| crystal | space group | case | method | remark | result |
|---|---|---|---|---|---|
| NpIr2Si2 | P4/nmm | +1.5% uniaxial strain along [001] | DFT-HSE06 | not the ground state | atomic volume 17 Å3/atom |
| Y3Rh2ZnIn3 | P-62m | - | TPSS | - | density of electronic states g(E) within roughly 0.2 eV on either side of the Fermi level 0.625 states/eV per atom |